DFT results

Calculations on La8AgGa2 in C2/m with r2SCAN meta-GGA yield a cell length a of 19.42 Å, a b-axis lattice constant of 5.267 Å, a c lattice constant of 6.954 Å, a density ρ of 6.538 g/cm3, an average nearest-neighbor distance of 3.189 Å and an angle β between the conventional lattice vectors a and c of 104.0 °.

Calculations on a K dopant on a Ba site (KBa) in monoclinic BaI<sub>2</sub>O<sub>6</sub> in C2/c, monoclinic (1 in 4) with r2SCAN meta-GGA yield a cell length a of 12.62 Å, a b-axis lattice constant of 7.885 Å, a c lattice constant of 8.387 Å, a doped-site bond distance d<sub>avg</sub>, averaged over the 10 nearest neighbours of 2.942 Å and a ΔV/V (per-atom volumes) of -1.955 %.

With r2SCAN meta-GGA, we obtain for monoclinic Cs<sub>2</sub>SrPb<sub>2</sub>Se<sub>4</sub> in C2/m, monoclinic a cell length a of 19.09 Å, a b-axis lattice constant of 4.357 Å and a c lattice constant of 9.076 Å.

Calculations on rhombohedral Zr<sub>2</sub>V<sub>3</sub>Cr in R-3m, rhombohedral with r2SCAN meta-GGA yield a cell length a of 5.345 Å and a c lattice constant of 11.72 Å.

With r2SCAN meta-GGA, we obtain for a W dopant on a vanadium site (W<sub>V</sub>) in gamma-vanadium dihydride in Fm-3m, cubic (1 in 16) a cell length a of 4.202 Å, a doped-site bond distance d<sub>avg</sub>, averaged over the 8 nearest neighbours of 1.864 Å and a ΔV/V (per-atom volumes) of 1.074 %.

Calculations on orthorhombic PtCo<sub>5</sub>Al<sub>6</sub> in Cmmm, orthorhombic with DFT (PBEsol) yield a cell length a of 4.051 Å, a b-axis lattice constant of 12.15 Å, a c lattice constant of 5.754 Å, a density ρ of 7.639 g/cm3, an average nearest-neighbor distance of 2.441 Å and a mean bond length at the Co site for 8-fold coordination of 2.473 Å.

With r2SCAN meta-GGA, we obtain for Ti2GaC in R-3m a cell length a of 3.068 Å and a c lattice constant of 20.02 Å.

Calculations on O substituting for N (site 2 of 4) in Hf3Zr5N8 in P-1 (1 in 16) with r2SCAN meta-GGA yield a cell length a of 3.225 Å, a b-axis lattice constant of 5.612 Å, a c lattice constant of 10.68 Å, a doped-site bond distance d<sub>avg</sub>, averaged over the 6 nearest neighbours of 2.354 Å and a ΔV/V (per-atom volumes) of 0.124 %.

With DFT (PBEsol), we obtain for monoclinic Na<sub>4</sub>H<sub>12</sub>N<sub>8</sub>C<sub>8</sub>O<sub>11</sub>F in Cm, monoclinic a cell length a of 10.22 Å, a b-axis lattice constant of 12.91 Å and a c lattice constant of 7.458 Å.

With r2SCAN meta-GGA, we obtain for Ni substituting for Li in FrLiWO4 in I-4 (1 in 4) a cell length a of 6.049 Å, a c lattice constant of 8.174 Å, a doped-site bond distance d<sub>avg</sub>, averaged over the 4 nearest neighbours of 1.945 Å and a ΔV/V (per-atom volumes) of -0.190 %.

With r2SCAN meta-GGA, we obtain for a La dopant on a Hf site (LaHf) (15-fold site) in trigonal Hf<sub>5</sub>Si<sub>3</sub> in P-31m, trigonal (1 in 30) a cell length a of 7.891 Å, a c lattice constant of 5.515 Å, a doped-site bond distance d<sub>avg</sub>, averaged over the 15 nearest neighbours of 3.281 Å and a ΔV/V (per-atom volumes) of 1.638 %.

Calculations on Ti substituting for Hf in HfZrN2 in P-6m2 (1 in 9) with r2SCAN meta-GGA yield a cell length a of 3.153 Å, a c lattice constant of 5.450 Å, a doped-site bond distance d<sub>avg</sub>, averaged over the 6 nearest neighbours of 2.239 Å and a ΔV/V (per-atom volumes) of -0.876 %.

With r2SCAN meta-GGA, we obtain for an Ag dopant on a Zr site (AgZr) in cubic Zr<sub>4</sub>Co<sub>7</sub>Ge<sub>6</sub> in Im-3m, cubic (1 in 8) a cell length a of 7.815 Å, a doped-site bond distance d<sub>avg</sub>, averaged over the 12 nearest neighbours of 2.774 Å and a ΔV/V (per-atom volumes) of -0.415 %.

With DFT (PBEsol), we obtain for orthorhombic K<sub>4</sub>Zn<sub>2</sub>PbSn in Amm2, orthorhombic a cell length a of 6.288 Å, a b-axis lattice constant of 10.83 Å, a c lattice constant of 8.181 Å, a density ρ of 3.654 g/cm3, an average nearest-neighbor distance of 3.138 Å and a mean bond length at the Zn site for 2-fold coordination of 2.624 Å.

With r2SCAN+D3(BJ), we obtain for Nb substituting for Zr (next to 6 S) in Zr2Sn3S7Se3 in P1 (1 in 4) a cell length a of 3.690 Å, a b-axis lattice constant of 8.821 Å, a c lattice constant of 11.49 Å, a doped-site bond distance d<sub>avg</sub>, averaged over the 6 nearest neighbours of 2.510 Å and a ΔV/V (per-atom volumes) of -0.992 %.

Calculations on trigonal InMnVF<sub>6</sub> in P312, trigonal with r2SCAN meta-GGA yield a cell length a of 5.489 Å, a c lattice constant of 5.725 Å, a density ρ of 3.721 g/cm3, an average nearest-neighbor distance of 2.057 Å and a min. internuclear distance of 1.952 Å.

With DFT (PBEsol), we obtain for a (11-20) slab of Y<sub>3</sub>C (about 7 Å thick) a cell length a of 6.135 Å, a b-axis lattice constant of 9.271 Å, an average nearest-neighbor distance of 2.530 Å and a z<sub>max</sub> − z<sub>min</sub> of the atomic positions of 5.396 Å.

With HSE06 hybrid DFT, we obtain for As substituting for S in KMgCuS2 in P-1 (1 in 12) a cell length a of 7.181 Å, a b-axis lattice constant of 5.538 Å, a c lattice constant of 6.376 Å, an average distance from the dopant atom to the nearest neighboring atom of 2.277 Å and a ΔV/V (per-atom volumes) of 0.260 %.

Calculations on a Zr dopant on a Sc site (ZrSc) (8-fold site) in tetragonal Sc<sub>3</sub>PtNi<sub>2</sub> in P4/mmm, tetragonal (1 in 12) with r2SCAN meta-GGA yield a cell length a of 3.212 Å, a c lattice constant of 9.537 Å, a doped-site bond distance d<sub>avg</sub>, averaged over the 8 nearest neighbours of 2.711 Å and a ΔV/V (per-atom volumes) of 0.443 %.

With r2SCAN meta-GGA, we obtain for a Zr dopant on a Ti site (ZrTi) in B19 TiPt (25% Zr) a cell length a of 4.672 Å, a b-axis lattice constant of 2.800 Å, a c lattice constant of 4.945 Å, a doped-site bond distance d<sub>avg</sub>, averaged over the 12 nearest neighbours of 2.865 Å and a ΔV/V (per-atom volumes) of 4.670 %.

Calculations on a Mo dopant on an In site (MoIn) (11-fold site) in trigonal Pd<sub>2</sub>In<sub>3</sub> in P-3m1, trigonal (1 in 18) with r2SCAN meta-GGA yield a cell length a of 4.552 Å, a c lattice constant of 5.539 Å, a doped-site bond distance d<sub>avg</sub>, averaged over the 11 nearest neighbours of 2.966 Å and a ΔV/V (per-atom volumes) of -0.381 %.

With r2SCAN meta-GGA, we obtain for Ru substituting for Al (next to 8 Al and 3 Mn) in γ2-Mn5Al8 in R3m (1 in 16) a cell length a of 12.79 Å, a c lattice constant of 7.986 Å, a doped-site bond distance d<sub>avg</sub>, averaged over the 11 nearest neighbours of 2.718 Å and a ΔV/V (per-atom volumes) of 1.284 %.

Calculations on a Sn dopant on a P site (SnP) (next to 4 In) in rhombohedral In<sub>3</sub>Ga<sub>4</sub>P<sub>4</sub>As<sub>3</sub> in R3m, rhombohedral (1 in 12) with r2SCAN meta-GGA yield a cell length a of 4.064 Å, a c lattice constant of 70.54 Å, a doped-site bond distance d<sub>avg</sub>, averaged over the 4 nearest neighbours of 2.710 Å and a ΔV/V (per-atom volumes) of 1.531 %.

With r2SCAN+D3(BJ), we obtain for trigonal ordered SnS<sub>1.5</sub>Se<sub>0.5</sub> in P3m1, trigonal a cell length a of 3.701 Å and a c lattice constant of 24.09 Å.